{"compound": "triclinic KNaI2Cl4", "space_group": "P-1", "method": "PET-MAD-S 1.6 (machine-learned potential)", "elastic Debye temperature [K]": 136.0}
{"compound": "PtZn3", "space_group": "P63/mmc", "method": "r2SCAN", "resistivity from phonons at 300 K (in the basal plane) [μΩ cm]": 9.756, "resistivity from phonons at 300 K (along c) [μΩ cm]": 7.047, "electron-phonon coupling constant λ": 0.422, "electrons' mean free path at 300 K [nm]": 11.05}
{"compound": "tetragonal Sc3Pd2Zn", "space_group": "P4/mmm", "method": "PBEsol", "lowest optical phonon at the zone centre (negative if imaginary) [cm⁻¹]": 87.30, "resistivity from phonons at 300 K (in the basal plane) [μΩ cm]": 16.76, "resistivity from phonons at 300 K (along c) [μΩ cm]": 41.27, "electron-phonon coupling constant λ": 0.358, "electrons' mean free path at 300 K [nm]": 5.531}
{"compound": "monoclinic BaMnSO", "space_group": "P21/m", "method": "AM05", "net moment [μB/atom]": 0.0}
{"compound": "Ba2LaTaO6", "space_group": "C2/m", "method": "PBEsol", "volume [Å³/atom]": 16}
{"compound": "trigonal In2AlNAs2", "space_group": "P3m1", "method": "PET-MAD-S 1.6 (machine-learned potential)", "shear modulus (Hill average) [GPa]": 34.51, "Young's modulus (Hill average) [GPa]": 89.94, "elastic constant C11 [GPa]": 127.1, "elastic constant C12 [GPa]": 50.13, "elastic constant C13 [GPa]": 44.79, "elastic constant C33 [GPa]": 152.2}
{"compound": "rhombohedral Be2Zn3Se4Te", "space_group": "R3m", "method": "PBEsol", "hole mass (harmonic mean over directions) [m_e]": 0.326, "shear modulus (Hill average) [GPa]": 33.79, "Young's modulus (Hill average) [GPa]": 86.64, "elastic constant C11 [GPa]": 116.3, "elastic constant C12 [GPa]": 43.04}
{"compound": "tetragonal YNi2GeAs", "space_group": "I4mm", "method": "PET-OMat-S (machine-learned potential)", "energy of formation [eV/atom]": -0.7}
{"compound": "cubic Ca2HgSi", "space_group": "Fm-3m", "method": "MACE-MPA-0 (machine-learned potential)", "shear modulus (Hill average) [GPa]": 27.19, "Young's modulus (Hill average) [GPa]": 66.59, "elastic constant C11 [GPa]": 73.94, "elastic constant C12 [GPa]": 23.48, "elastic constant C44 [GPa]": 28.58, "Poisson's ratio (Hill average)": 0.225}
{"compound": "trigonal Ti2N", "space_group": "P-3m1", "method": "HSE12s", "lowest optical phonon at the zone centre (negative if imaginary) [cm⁻¹]": 220.8}
{"compound": "trigonal Cs2CoS2F", "space_group": "P-3m1", "method": "ωB97X", "calculated band gap [eV]": 6.7}
{"compound": "hexagonal Hf2Se", "space_group": "P63/mmc", "method": "PBEsol", "lowest optical phonon at the zone centre (negative if imaginary) [cm⁻¹]": 75.54}
{"compound": "tetragonal Mg4NbO5", "space_group": "I4/m", "method": "r2SCAN", "calculated band gap [eV]": 0.0}
{"compound": "rhombohedral MgZnAsI", "space_group": "R-3m", "method": "rVV10", "mean electron mass [m_e]": 0.27}
{"compound": "trigonal BiGaSO6", "space_group": "P312", "method": "LDA", "remark": "doubtful: it includes the strain energy of another functional's geometry", "energy of formation [eV/atom]": -1.6}
{"compound": "orthorhombic CaIr2Ge2", "space_group": "Fmmm", "method": "HSE06", "volume [Å³/atom]": 18}